DFT results

Task: estimate the GGA-PBEsol result for the band of the torsion of OH bonded to Ge (the higher in wavenumber of 2 such; one mode per cell) at the reacting site after the step O-H* + SiMe3(NMe2) → O-SiMe3* + HNMe2 on Ge(100)-(2×1), with one OH and one H on each dimer, and every OH on the same side of the row (1.3 nm² cell) (remark: not checked against measurements; the product may have lower forms).
Answer: infrared intensity (per cell, field normal to the surface) 0.7 km/mol

Q: What does r²SCAN+rVV10 give for the band of the twist of NH2 bonded to two Si (mixed with the Mo-N stretch of N bonded to Mo and Si; the higher in wavenumber of 2 such; one mode per cell) at the reacting site after the step N-MoF5* + NH3 → N-MoF4(NH2)* + HF (earlier: MoF6 binds at N-H and loses F as HF; one surface proton had also moved) on β-Si3N4(0001) (NH2: 6.0 nm⁻², NH: 6.0 nm⁻²) (1.5 nm² cell) (remark: not checked against measurements; the product may have lower forms)?
A: The infrared intensity (per cell, field normal to the surface) is 48 km/mol.

Task: estimate the rev-vdW-DF2 result for the band of the antisymmetric C-H stretch of CH3 bonded to Si (2 modes per cell) at the reacting site after the step SiH3CH3(g) → SiH2CH3* + H* (at an adatom and the nearest rest atom (bare Si and bare Si)) on clean Si(111)-2×2 with adatoms (1.5 nm² cell) (remark: not checked against measurements; the product may have lower forms).
Answer: infrared intensity (per cell, field normal to the surface) 1.8 km/mol

Q: What does rev-vdW-DF2 give for the band of the antisymmetric Hf-O stretch of O bonded to three Hf (mixed with the skeletal bend at Hf bonded to Cl and six O; one mode per cell) at the reacting site after the step O-H* + HfCl4 → O-HfCl3* + HCl on hydroxylated (-111) surface of monoclinic HfO2 with 2.3 terminal OH/nm² and 2.3 bridging OH/nm² (1.3 nm² cell) (remark: not checked against measurements; the product may have lower forms)?
A: The infrared intensity (per cell, field normal to the surface) is 82 km/mol.

Q: What does rev-vdW-DF2 give for the band of the scissor of NH2 bonded to two Mo (one mode per cell) at the reacting site after the step NH3 → NH2* + H* (NH3 dissociates at a bond to H) on pristine Mo(110) (1.1 nm² cell) (remark: not checked against measurements; the product may have lower forms)?
A: The infrared intensity (per cell, field normal to the surface) is 34 km/mol.

Q: What does r²SCAN+rVV10 give for the band of the symmetric N-C stretch of CH3 bonded to N (mixed with the rock of CH3 bonded to N; 4 modes per cell) at the reacting site after the step Hf(NMe2)4 → Hf(NMe2)3* + NMe2* on bare Ru(0001) (1.0 nm² cell) (remark: not checked against measurements; the product may have lower forms)?
A: The infrared intensity (per cell, field normal to the surface) is 47 km/mol.

Q: What does GGA-PBEsol give for the band of the wag of NH2 bonded to Ga (mixed with the torsion of NH3 bonded to Ga; torsion of NH2 bonded to Ga; the 3rd highest in wavenumber of 3 such; 2 modes per cell) on GaN(0001) with a full mixed monolayer on the first-layer Ga atoms (75% NH2, 25% NH3) (1.0 nm² cell) (remark: not checked against measurements; the slab has an unscreened polarization field)?
A: The infrared intensity (per cell, field normal to the surface) is 0.0 km/mol.

Task: estimate the GGA-PBEsol result for the band of the O-H stretch of OH bonded to Hf (the 2nd highest in wavenumber of 3 such; one mode per cell) at the reacting site before the step Hf-O-H* + SiH3(NiPr2) → Hf-O-SiH3* + HNiPr2 (earlier: HfCl4 binds at O-H and loses Cl as HCl, then H2O replaces the grafted group's Cl with OH, releasing HCl (three times)) on (101) surface of α-cristobalite SiO2 with 4.9 Q³ silanols/nm² (1.6 nm² cell) (remark: not checked against measurements).
Answer: infrared intensity (per cell, field normal to the surface) 1.2 km/mol

Task: estimate the GGA-PBEsol result for the band of the bend of OH bonded to three Zn (the higher in wavenumber of 2 such; 4 modes per cell) at the reacting site before the step O-H* + MoO2Cl2 → O-MoO2Cl* + HCl on hydroxylated wurtzite ZnO(0001) slab carrying 5.6 bridging OH groups per square nanometer (1.1 nm² cell) (remark: not checked against measurements; the slab has an unscreened polarization field).
Answer: infrared intensity (per cell, field normal to the surface) 2.5 km/mol

Task: estimate the r²SCAN+rVV10 result for the band of the O-H stretch of OH bonded to two Al (the lower in wavenumber of 2 such; one mode per cell) at the reacting site before the step O-H* + SiMe3(NMe2) → O-SiMe3* + HNMe2 on hydroxyl-covered (0001) face of alpha-Al2O3 with 15.3 bridged OH groups/nm² (1.4 nm² cell) (remark: not checked against measurements).
Answer: infrared intensity (per cell, field normal to the surface) 7.1 km/mol

Task: estimate the GGA-PBEsol result for the band of the symmetric C-H stretch of CH3 bonded to Si (3 modes per cell) at the reacting site after the step Si-H* + SiMe3(NMe2) → Si-SiMe3* + HNMe2 on dimerized 2×1 (100) surface of Si0.5Ge0.5 with one hydrogen atom chemisorbed on each dimer atom (1.2 nm² cell) (remark: not checked against measurements; one random arrangement of the alloy; the product may have lower forms).
Answer: infrared intensity (per cell, field normal to the surface) 6.0 km/mol

Q: What does rev-vdW-DF2 give for the band of the Si-H stretch of SiH bonded to two C and Si (one mode per cell) at the reacting site after the step CH3(g) + H* → CH4(g) (at a surface Si atom) on H-covered 3C-SiC(001)-2×1 (1.5 nm² cell) (remark: not checked against measurements; the product may have lower forms)?
A: The infrared intensity (per cell, field normal to the surface) is 11 km/mol.

Task: estimate the rev-vdW-DF2 result for the band of the free O-H stretch of hydrogen-bonded OH2 bonded to Zr (3 modes per cell) on hydroxylated (-111) surface of monoclinic ZrO2 with 2.3 terminal OH/nm², 2.3 bridging OH/nm² and 2.3 H2O/nm² (1.3 nm² cell) (remark: not checked against measurements).
Answer: infrared intensity (per cell, field normal to the surface) 0.6 km/mol

Q: What does GGA-PBEsol give for the band of the O-H stretch of hydrogen-bonded OH bonded to Si (the higher in wavenumber of 2 such; one mode per cell) on amorphous Si2N2O with 1.7 NH2, 3.4 OH and 3.4 NH per nm² (1.2 nm² cell) (remark: not checked against measurements; one small patch, and a learned potential made the glass; rough, from few k-points)?
A: The infrared intensity (per cell, summed over both in-plane directions) is 330 km/mol.